AlPO4 (C2221): theory against experiment

Density: calculated: r²SCAN+D4 2.43 g/cm³; r²SCAN+rVV10 2.46 g/cm³ | expt.: 2.28 g/cm³ (orthorhombic (pseudotetragonal), calculated from X-ray cell)